DFT results

We ran r2SCAN and r2SCAN+rVV10 on orthorhombic Cs2Hg3Se4 (space group Ibam, no. 72) and found that its electronic permittivity is 5.64, its ionic permittivity is 16.4, its refractive index is 2.38, its birefringence is 0.252, its reflectance below the gap is 0.166 and its electronic polarisability is 41.9 Å³ per formula unit.

When cubic ZnTa2N4 (space group Fd-3m, no. 227) is calculated with r2SCAN + SOC (remark: The undoped crystal's own electrons and holes change the coefficient by 10 μV/K or more up to 10¹⁸ per cm³ at 600 K and up to 10¹⁹ at 900 K, and the second set's often at heavier doping and lower temperature too. Those values, of which some even have their sign reversed, hang on the gap, and on giving electrons and holes the same relaxation time. r2SCAN usually makes a gap too narrow. HSE06 gives these bands a gap of 1.10 eV), the undoped conductivity over relaxation time (300 K) is 3.8e-05 ×10¹⁸ per Ω m s, the undoped conductivity over relaxation time (600 K) is 0.024 ×10¹⁸ per Ω m s and the undoped conductivity over relaxation time (900 K) is 0.29 ×10¹⁸ per Ω m s.

We ran r2SCAN + SOC on trigonal Se (space group P3121) (remark: The undoped crystal's own electrons and holes change the coefficient by 10 μV/K or more up to 10¹⁸ per cm³ at 900 K, and the second set's often at heavier doping and lower temperature too. Those values hang on the gap, and on giving electrons and holes the same relaxation time. r2SCAN usually makes a gap too narrow. HSE06 gives these bands a gap of 1.54 eV) and found that its undoped Seebeck coefficient (600 K) is -155 μV/K and its undoped Seebeck coefficient (900 K) is -25 μV/K.

When K2Zr(NH2)6 (space group R-3c) is calculated with r²SCAN, the highest polar longitudinal frequency is 3519 cm-1.

When tetragonal BaZnBi2 (space group I4/mmm, no. 139) is calculated with r2SCAN+rVV10 (remark: has imaginary modes), the most imaginary phonon frequency is -56 cm-1.

We ran HSE06 + SOC on negative charge carriers (e⁻) in α-YSF and found that its Seebeck coefficient at 300 K (doping 1e+18 per cm³) is -385 μV/K, its Seebeck coefficient at 300 K (doping 1e+19 per cm³) is -196 μV/K and its Seebeck coefficient at 300 K (doping 1e+20 per cm³) is -59 μV/K.

When trigonal ordered Ge0.75Si0.25O2 (space group P3_221, no. 154) (temperature: 300 K) is calculated with r²SCAN, the median speed (heat carriers along the best direction) is 2.4 km/s and the median lifetime (heat carriers along the best direction) is 16 ps.

We ran r²SCAN on tetragonal Nd2Be2SiO7 (space group P-42_1m, no. 113) and found that its rms displacement at 298 K (Nd, c) is 0.066 Å, its rms displacement at 298 K (Nd, perpendicular to c) is 0.058 Å, its rms displacement at 298 K (Be, c) is 0.067 Å, its rms displacement at 298 K (Be, perpendicular to c) is 0.074 Å, its rms displacement at 298 K (Si, c) is 0.058 Å and its rms displacement at 298 K (Si, perpendicular to c) is 0.055 Å.

When orthorhombic Ba2La2Se5 (space group Cmce, no. 64) is calculated with r2SCAN+rVV10, the mean on site force constant (Ba) is 73 N/m, the mean on site force constant (La) is 100 N/m and the mean on site force constant (Se) is 78 N/m.

We ran HSE06 + SOC on Ca2MgAs2 (space group Cmc21) and found that its undoped conductivity over relaxation time (900 K) is 7.1e-05 ×10¹⁸ per Ω m s.

When orthorhombic Sr2VO4Cl (space group Pbcm, no. 57) is calculated with r²SCAN, the rms displacement at 298 K (Sr, a) is 0.094 Å, the rms displacement at 298 K (Sr, b) is 0.085 Å, the rms displacement at 298 K (Sr, c) is 0.096 Å, the rms displacement at 298 K (V, a) is 0.074 Å, the rms displacement at 298 K (V, b) is 0.074 Å and the rms displacement at 298 K (V, c) is 0.077 Å.

We ran r²SCAN on rhombohedral Ba3InRhO6 (space group R-3c, no. 167) and found that its electron Frohlich coupling is 1.70, its electron polaron binding is 80 meV, its electron polaron mass is 0.65 m_e, its hole Frohlich coupling is 5.04, its hole polaron binding is 249 meV and its mean longitudinal polar phonon is 46 meV.